Octylphosphonic acid adsorbed on a-Si3N4 with an areal density of 4.3 per nm² for NH2 and 4.3 per nm² for NH (A = 2.33 nm² per cell) was studied in transition-state theory on ωB97M-V//r2SCAN+rVV10 (remark: not checked against measurements; one patch of a glass that a learned potential made; the slab has a lower form), where its molecular desorption activation energy from the local Arrhenius slope at 250 °C equals 1.81 eV, its log10[k_des,mol (s⁻¹)] at 150 °C equals 0.5, its log10[k_des,mol (s⁻¹)] at 250 °C equals 4.6, its log10[k_des,mol (s⁻¹)] at 350 °C equals 7.4 and its log10[k_des,mol (s⁻¹)] at 450 °C equals 9.4.
Within transition-state theory on optB88-vdW//r2SCAN+rVV10, (cyclopentadienyl)tris(dimethylamido)zirconium adsorbed on amorphous SiO2 with 4.1 OH per nm² (1.45 nm² cell) (remark: not checked against measurements; one patch of a glass that a learned potential made; the slab has a lower form) is found to have a molecular desorption activation energy from the local Arrhenius slope at 250 °C of 1.44 eV, a log10[k_des,mol (s⁻¹)] at 150 °C of 4.3, a log10[k_des,mol (s⁻¹)] at 250 °C of 7.6, a log10[k_des,mol (s⁻¹)] at 350 °C of 9.8 and a log10[k_des,mol (s⁻¹)] at 450 °C of 11.4.
Trichloro(cyclopentadienyl)hafnium adsorbed on bare TiN(100) (1.16 nm² cell) was studied in transition-state theory on optB88-vdW//r2SCAN+rVV10 (remark: not checked against measurements), where its molecular desorption activation energy from the local Arrhenius slope at 250 °C equals 2.32 eV, its log10[k_des,mol (s⁻¹)] at 150 °C equals -8.2, its log10[k_des,mol (s⁻¹)] at 250 °C equals -2.9, its log10[k_des,mol (s⁻¹)] at 350 °C equals 0.7 and its log10[k_des,mol (s⁻¹)] at 450 °C equals 3.2.
Within transition-state theory on r2SCAN+rVV10, (cyclopentadienyl)tris(dimethylamido)hafnium adsorbed on a full inhibitor layer of trimethoxy(propyl)silane (bound by Si(nPr)(OMe)3 → SiC6H15O3* + ½ H2; 1.9 per nm²) on bare Ru(0001) (1.57 nm² cell) (remark: not checked against measurements; with estimated vibrations) is found to have a molecular desorption activation energy from the local Arrhenius slope at 250 °C of 0.67 eV, a log10 of the pre-exponential factor for molecular desorption in s⁻¹ at 250 °C of 19.1, a log10[k_des,mol (s⁻¹)] at 150 °C of 11.0 and a log10[k_des,mol (s⁻¹)] at 250 °C of 12.6.